compound  system  theory  remark  segregation energy from a substitutional site in bulk Ir (negative if bound) [eV]
tungsten impurity at the CSL Σ5 (210)[001] symmetric tilt boundary in fcc iridium  solute on the Ir site 1.2 Å away from the interface plane, boundary area of 0.83 nm² per solute atom  DFT-r2SCAN  this method missed its lab check  0.14